Simulation summary

Q: What does rMS-RPBEl give for TaMoO5 (space group Pmma)?
A: The density of states within about 0.4 eV of the Fermi energy is 0.287 states/eV per atom.